Simulation summary

r²SCAN gives BaRu2O6 (P-31m) a temperature derivative of thermal pressure in the a direction at 300 K of 0.83 MPa/K, a b-axis thermal pressure coefficient at 300 K of 0.83 MPa/K and a ∂Pc/∂T at constant strain at 300 K of 1.2 MPa/K.